Calculated properties

InYLa2N (#123)
functional: PET-OMAD-S (machine-learned potential)
remark: doubtful: the cell and its end members may not have kept one structure
excess enthalpy over a mechanical mixture of Pm-3m La3InN and Pm-3m Y3InN: 47.57 meV atom⁻¹